Calculated properties

Formula, Case, Functional, Remark, BE(Ru 3d5/2) relative to the Fermi edge with single-line experimental calibration [eV], Ru 3d5/2 binding energy shift relative to the substrate peak [eV]
clean Ru(0001), "surface Ru atom (bonded to 9 Ru, and to Ni of the adsorbate; level with the adsorbate-free surface's top heavy atom; one of 2 alike) beside intact adsorbed NiCp2, coverage = 0.99/nm2", RPBE ΔSCF on r²SCAN+rVV10 geometries, "its lab check passed, but had no case like this; partly dissociated, with a bond stretched by over 18%", 279.70, -0.29